Crystal, Symmetry, System, Functional, Result
C14H7Cl2FN2O3, #2, -, r2SCAN+rVV10, volume per atom 11 A^3/atom
Al2SnO(BO3)2, #155, -, r2SCAN, average Bader volume of Al 3.6 Å3; average Bader volume of Sn 19.5 Å3; average Bader volume of B 1.6 Å3; average Bader volume of O 17.9 Å3
Na2CeNp2S6, #12, -, r2SCAN+rVV10, volume per atom 25 A^3/atom
double perovskite Ba2CoWO6, -, -, r2SCAN+U, unsigned quadrupole coupling constant (QCC) of Co 97.8 MHz; highest Co NQR frequency 20.9 MHz; principal component of the electric field gradient at the tungsten site -0.39 ×10²¹ V/m²; asymmetry parameter η of the W EFG tensor 0.23; principal component of the electric field gradient at the oxygen site 3.15 ×10²¹ V/m²; asymmetry parameter η of the O EFG tensor 0.10
CaNiCoF6, P42nm, -, r2SCAN+U, net magnetization 0.10 T
C13H10N2O6, #2, -, r2SCAN+rVV10, density of states effective mass for electrons 5.7 mₑ; NC (300 K) 3.5e+20 cm^-3; splitting between the lowest and second-lowest conduction bands 0.13 eV; mdh* 25 mₑ; effective density of states in the valence band at 300 K 3.2e+21 cm^-3; splitting of the top two valence bands 0.00 eV
RbMgPuBr6, #163, -, r2SCAN+rVV10, formation energy -1.9 eV atom⁻¹
Sr2TiRuO6, #123, -, r2SCAN, logarithmic volume derivative of the magnetic moment 0.26; bulk modulus 191 GPa
La3Zn2Si3, Cmcm, -, r2SCAN, colour parameter L* 74; CIELAB red-green coordinate a* 0.00; CIE b* 2; C* 2
La5CoBi2, #55, -, r2SCAN+rVV10, "plasma frequency 1.68 eV; square root of the mean-square Fermi velocity 2.27 ×10⁵ m/s; λ × ρ0 43.0 ×10⁻¹⁶ Ω m²; ωp,min 1.15 eV; maximum Drude plasma frequency 2.04 eV; electrical resistivity times electron mean free path (ρ·λ) for transport along the best axis 30.4 ×10⁻¹⁶ Ω m²"
Ni2Sb, #129, 121Sb Mössbauer spectrum, r2SCAN, isomeric shift of Sb referred to InSb 1.58 mm/s; nuclear quadrupole coupling constant of antimony 3.14 mm/s; principal component of the electric field gradient at the antimony site -7.17 ×10²¹ V/m²; asymmetry parameter η of the Sb EFG tensor 0.00
Cs2Sn2Ge2O7, #164, -, r2SCAN shifted to the HSE06 gap, refractive index in the long-wavelength limit 1.89; ion-clamped dielectric constant 3.56; RI at 589 nm 1.95; optical birefringence (λ → ∞) 0.084; optical birefringence at 589 nm 0.114; Abbe number Vd 18